First-principles data

Within HSE06, Li2TiOsO6 (R3) is found to have a theoretical electronic band gap of 0.49 eV.

Within r2SCAN, orthorhombic TiEu$_2$O$_5$ is found to have a nearest-neighbour Ti–O distance of 1.77 Å and a nearest-neighbour Eu–O distance of 2.31 Å.

C$_{26}$H$_{20}$MnN$_{10}$O$_4$S$_2$ (P$\bar{1}$, No. 2) was studied in r2SCAN+rVV10, where its saturation magnetization equals 0.088 T.

Within r2SCAN+rVV10, Ba5As2 (C2/c) is found to have a saturation magnetization of 0.079 T and a spin polarisation at the Fermi level of 86 %.

Within r2SCAN+rVV10, Rb$_4$HBr$_2$Cl (P2/m, No. 10) is found to have a formation enthalpy of -1.61 eV per atom.

SnGaPd$_{14}$ (P4/mmm, No. 123) was studied in r2SCAN, where its formation enthalpy equals -0.25 eV per atom.

Within r2SCAN, Ga$_4$InIr$_3$Sr$_2$ (P$\bar{4}$m2, No. 115) is found to have a plasma energy ħω_p of 3.83 eV, a root-mean-square Fermi velocity of 4.76 ×10⁵ m/s, a ρ$_{0λ}$ product of 16.9 ×10⁻¹⁶ Ω m², a minimum unscreened plasma frequency of 2.24 eV, an ω$_p$,max of 4.42 eV and an electrical resistivity times electron mean free path (ρ·λ) for transport along the best axis of 12.7 ×10⁻¹⁶ Ω m².

Within r2SCAN+rVV10, Ta2WSeS5 (Cm) is found to have a hyperbolic window width of 0.48 eV and an avg. Im ε$_{inter}$ for λ from 800 to 2500 nm of 3.4.

Within r2SCAN, Ni2FeAl (I4/mmm) is found to have a net magnetic moment μ of 0.99 Bohr magnetons per atom.

Within r2SCAN, Ta5W3 (Cmmm) is found to have a cell volume per atom of 17.1 A^3/atom.

CrTlS$_2$ (P2$_1$/m, No. 11) was studied in r2SCAN, where its abs(m$_{spin}$) on Cr (SOC) equals 2.72 μ_B.

Within r2SCAN+rVV10, SnInRbBr$_6$ (P312, No. 149) is found to have an electron effective mass in the ab plane of 0.97 m₀ and an electron mass parallel to the c-axis of 0.71 m₀.

ordered SnTe$_{0.2}$Se$_{0.8}$ (I4, No. 79) was studied in r2SCAN+rVV10, where its electron band mass equals 0.20 m₀.

Within r2SCAN+U, TiInF$_4$ (C2/c, No. 15) is found to have an elastic tensor component C$_{46}$ of -3.8 GPa.

Within r2SCAN, La$_2$PbCaO$_6$ (R3, No. 146) is found to have an electron band mass of 0.89 m₀.

La$_5$SrP$_6$ (C2/m, No. 12) was studied in r2SCAN+rVV10, where its unscreened Drude ħω_p equals 2.40 eV, its lowest bare plasma energy over all polarisations equals 2.32 eV, its lowest-energy plasmon equals 10.58 eV, its total solar absorptance of an opaque surface equals 69 %, its VLT (10 nm film) equals 54 % and its hyperbolic window width equals 0.00 eV.

NbPdI$_6$ (C2/m, No. 12) was studied in r2SCAN+rVV10, where its nearest-neighbour Pd–I distance equals 2.64 Å and its nearest-neighbour Nb–I distance equals 2.72 Å.

The 99Ru Mössbauer spectrum of Ru$_6$MgP$_4$ (P$\bar{6}$m2, No. 187) was studied in r2SCAN, where its average isomer shift relative to Ru metal equals -0.44 mm/s.

NbHfN$_2$ (Pbcm, No. 57) was studied in r2SCAN, where its nearest-neighbour Nb–N distance equals 2.20 Å and its nearest-neighbour Hf–N distance equals 2.23 Å.

Within r2SCAN, Sc$_3$Ca$_2$Ge$_4$ (Pnma, No. 62) is found to have a Ca 3d partial density of states at the Fermi level per eV per Ca atom of 0.27, a Sc 3d partial density of states at the Fermi level per eV per Sc atom of 0.79, a Ge 4s partial density of states at the Fermi level per eV per Ge atom of 0.020 and a Ge 4p partial density of states at the Fermi level per eV per Ge atom of 0.24.

Na2ZnU2(C2O4)6·4H2O (P-1, triclinic) was studied in r2SCAN+U, where its separation of the two highest valence bands in the VBM spin channel equals 0.15 eV.

Within r2SCAN, ThB$_2$O$_5$ (C2/c, No. 15) is found to have a bulk modulus B of 76 GPa.

Within r2SCAN, InRbP$_2$O$_7$ (P2$_1$/c, No. 14) is found to have a splitting of the top two valence bands of 0.00 eV.

Cs2Pt3NpS6 (Fmmm) was studied in HSE06, where its theoretical electronic band gap equals 2.02 eV.

AgCs$_2$HCl$_6$ (P4$_2$/mnm, No. 136) was studied in r2SCAN+rVV10, where its avg. Bader vol. (Cs) equals 37.8 Å3, its avg. Bader vol. (Ag) equals 17.6 Å3, its avg. Bader vol. (H) equals 2.5 Å3 and its avg. Bader vol. (Cl) equals 30.2 Å3.

C9H8ClNO3 (P-1) was studied in r2SCAN+rVV10, where its electron effective mass along an axis tilted 2 degrees from [110] equals 3.0 m₀, its effective electron mass at 4° to the ab-plane normal equals 7.5 m₀ and its electron effective mass along an axis tilted 4 degrees from [1$\bar{1}$0] equals 16 m₀.

Within r2SCAN+rVV10, Bi$_5$Sn$_2$In$_4$ (C2/m, No. 12) is found to have a plasma energy ħω_p of 4.77 eV, a root-mean-square Fermi velocity of 7.89 ×10⁵ m/s, a ρ$_{0λ}$ product of 18.3 ×10⁻¹⁶ Ω m², a minimum unscreened plasma frequency of 4.33 eV, an ω$_p$,max of 4.99 eV and an electrical resistivity times electron mean free path (ρ·λ) for transport along the best axis of 16.7 ×10⁻¹⁶ Ω m².

BiSnAu$_2$ (Pm, No. 6) was studied in r2SCAN, where its electronic density of states N(E$_F$) with SO coupling equals 0.43 per eV per atom.

YMn3Al4O12 (Im-3) was studied in r2SCAN+U, where its electric field gradient V$_{zz}$ at Y equals 0.00 ×10²¹ V/m², its electric field gradient V$_{zz}$ at Mn equals 8.72 ×10²¹ V/m², its EFG asymmetry parameter η at the Mn site equals 0.36, its magnitude of e²qQ/h at the Mn site equals 69.5 MHz, its highest-frequency Mn NQR line equals 20.4 MHz and its electric field gradient V$_{zz}$ at Al equals -0.112 ×10²¹ V/m².

Within r2SCAN, RhNi$_2$ScB (P4/mmm, No. 123) is found to have an electric field gradient V$_{zz}$ at Sc of 1.89 ×10²¹ V/m², an EFG asymmetry parameter η at the Sc site of 0.00, a magnitude of e²qQ/h at the Sc site of 10.1 MHz, a highest-frequency Sc NQR line of 2.16 MHz, an electric field gradient V$_{zz}$ at Ni of 0.80 ×10²¹ V/m² and an EFG asymmetry parameter η at the Ni site of 0.82.

MoCu$_6$O$_8$ (Pm$\bar{3}$, No. 200) was studied in HSE06, where its theoretical E$_g$^dir equals 2.77 eV.

GaCoCrC (P$\bar{3}$m1, No. 164) was studied in r2SCAN, where its largest spin magnetic moment in an atom-centered sphere equals 1.23 μ_B.